| Formula | Space group | Case | Method | Remark | Result |
|---|---|---|---|---|---|
| amorphous SiO2 with 4.1 OH per nm² | - | band of the scissor of CH2 bonded to C and N (mixed with the antisymmetric deformation of CH3 bonded to C; antisymmetric deformation of CH3 bonded to N; one mode per cell) at the reacting site before the step (O)2Hf(NEtMe)2* + H2O → (O)2Hf(NEtMe)(OH)* + HNEtMe (earlier: Hf(NEtMe)4 binds at O-H and loses NEtMe as HNEtMe, then the grafted group loses NEtMe as HNEtMe to another O-H), 1.5 nm² cell | DFT (PBEsol) | such values missed their lab check in r2SCAN+rVV10; one small patch, and a learned potential made the glass | vibrational frequency in the harmonic approximation 1440 1/cm |
| wurtzite GaN | P63mc | Mg on Ga's site, charge -1, C3v symmetry, local vibrational mode: the highest of 2, 2-fold degenerate, in a phonon gap | HSE06 at r2SCAN's lattice | its lab check passed, but had no case like this | vibrational frequency in the harmonic approximation 375 1/cm |
| (111)-oriented diamond with hydrogen termination (one H per topmost C) | - | gain peak (mostly the rock of CH3 bonded to N; the 2nd highest in wavenumber of 3 such) in the infrared difference spectrum (after less before, reacting groups only, field normal to the surface, 20 cm-1 line width) of the step C-H* + Hf(NMe2)4 → C-Hf(NMe2)3* + HNMe2, cell covering 0.9 square nanometres | r2SCAN+rVV10 | the product may have lower forms | vibrational frequency in the harmonic approximation 1143 1/cm |
| bare Ru(0001) surface | - | band of the symmetric Ru-Si stretch of SiH bonded to three Ru (one mode per cell) at the reacting site before the step SiH3* → SiH2* + H* (earlier: SiH4 dissociates at its bond to H), cell covering 1.0 square nanometres | rev-vdW-DF2 | such values missed their lab check in r2SCAN+rVV10; other bonds also changed, which the equation doesn't show | vibrational frequency in the harmonic approximation 391 1/cm |
| 4H-SiC | - | defect pair of a C self-interstitial and S incorporated on the C sublattice, 4H polytype, charge +1, C1 symmetry, local vibrational mode: the 2nd highest of 2 found about its light atoms, mainly a stretch of Si-C | PBEsol at r2SCAN's lattice | may lie within the host's longitudinal optical band | vibrational frequency in the harmonic approximation 951 1/cm |
| β-Si3N4(0001) with NH2 and NH coverages of 6.0 and 6.0 nm⁻² | - | band of the antisymmetric N-H stretch of weakly hydrogen-bonded NH2 bonded to Si (the lower in wavenumber of 2 such; 2 modes per cell) at the reacting site after the step N-H* + HfI4 → N-HfI3* + HI, cell covering 1.5 square nanometres | r2SCAN+rVV10 | such values missed their lab check in r2SCAN+rVV10; the product may have lower forms | harmonic freq. (intensity-weighted avg.) 3570 1/cm; harmonic wavenumber after deuteration (H → D) 2627 1/cm |
| anatase (TiO2) | - | defect pair of N incorporated on the O sublattice and Mg incorporated on the Ti sublattice, charge 0, C1 symmetry, local vibrational mode: the only one, mainly a stretch of O-N | RPBE at r2SCAN's lattice | its lab check passed, but had no case like this | vibrational frequency in the harmonic approximation 1024 1/cm |
| clean Si(001)-2×1 | - | band of the bend of SiH bonded to Ge and two Si (2 modes per cell) at the reacting site after the step Ge2H6(g) → Ge2H5* + H* (at the two atoms of one dimer (bare Si and bare Ge)), 2.4 nm² cell | r2SCAN+rVV10 | the product may have lower forms | harmonic freq. (intensity-weighted avg.) 619 1/cm; harmonic wavenumber after deuteration (H → D) 460 1/cm |
| pristine m-HfO2(-111) surface | - | gain peak (mostly the umbrella of CH3 bonded to Si) in the infrared difference spectrum (after less before, reacting groups only, field normal to the surface, 20 cm-1 line width) of the step SiMe3Cl → SiMe3* + Cl*, cell covering 1.3 square nanometres | r2SCAN+rVV10 | such values missed their lab check in r2SCAN+rVV10; the product may have lower forms | vibrational frequency in the harmonic approximation 1269 1/cm |
| hydroxyl-covered (0001) face of alpha-Al2O3 with 15.3 bridged OH groups/nm² | - | band of the antisymmetric Al-C stretch of CH3 bonded to Al (the lower in wavenumber of 2 such; 2 modes per cell) at the reacting site after the step O-SiMe3* + Al2Me6 → O-Al2Me5* + SiMe4 (earlier: SiMe3(NMe2) binds at O-H and loses NMe2 as HNMe2), cell covering 1.4 square nanometres | rev-vdW-DF2 | such values missed their lab check in r2SCAN+rVV10; the product may have lower forms; less sure, as it couples to atoms that were held | harmonic freq. (intensity-weighted avg.) 578 1/cm |
| bare Mo(110) surface | - | band of the C-H stretch of CH3 bonded to Ga and Mo (the lower in wavenumber of 2 such; one mode per cell) at the reacting site after the step GaMe3 → GaMe2* + Me*, cell covering 1.1 square nanometres | r2SCAN+rVV10 | such values missed their lab check in r2SCAN+rVV10; the product may have lower forms | vibrational frequency in the harmonic approximation 2835 1/cm; anharmonic frequency (Morse estimate) 2703 1/cm; harmonic wavenumber after deuteration (H → D) 2058 1/cm |
| hexagonal La2O3 | P-3m1, no. 164 | defect pair of N incorporated on the O sublattice and Hf incorporated on the La sublattice, charge -2, at a 4-fold site of O, C1 but nearly Cs symmetry, local vibrational mode: the 2nd highest of 2, mainly a stretch of Hf-N | HSE06 at r2SCAN's lattice | its lab check passed, but had no case like this; may lie within the host's longitudinal optical band | vibrational frequency in the harmonic approximation 576 1/cm |
| amorphous InGaZnO4 slab bearing 6.9 OH per square nanometer of surface | - | band of the Zn-O stretch of O bonded to Ga, In and Zn (mixed with the In-O stretch of O bonded to Ga, In and Zn; skeletal bend at Ga bonded to five O; one mode per cell) at the reacting site before the step O-H* + O-ZnEt* → (O)2Zn* + C2H6 (earlier: ZnEt2 binds at O-H and loses Et as C2H6), cell covering 1.2 square nanometres | DFT (PBEsol) | such values missed their lab check in r2SCAN+rVV10; one small patch, and a learned potential made the glass | vibrational frequency in the harmonic approximation 678 1/cm |
| 2H-WS2 | P63/mmc | Mo on W's site next to interstitial H, 2H polytype, at the measured lattice, charge 0, Cs symmetry, local vibrational mode: the 2nd highest of 4, a bend or wag of H across its bond to S | hybrid DFT (HSE06) | - | vibrational frequency in the harmonic approximation 690 1/cm |